We ran HSE06 on Mg2PtRhCu4 in I4/mmm, #139 and found that its density of states within about 0.2 eV of the Fermi level is 0.205 states/eV per atom.
We ran r2SCAN+rVV10 on ScNbCo4 in F-43m, #216 and found that its density of states within about 0.2 eV of the Fermi level is 1.232 states/eV per atom.
When NbVAu2 in P4/mmm, #123 (+0.75% biaxial strain in the (110) plane) is calculated with HSE06, the density of states within about 0.2 eV of the Fermi level is 0.625 states/eV per atom, the mean Fermi velocity is 4.469 10⁵ m/s, the energy relative to the unstrained cell is -0.066 meV/atom and the mean in-plane stress, positive in tension is 0.817 GPa.
We ran AM05+SOC on Ca2Zn2GeSn in P-6m2, #187 (on the lattice of Sr2Zn2GeSn) and found that its density of states within about 0.2 eV of the Fermi level is 0.333 states/eV per atom.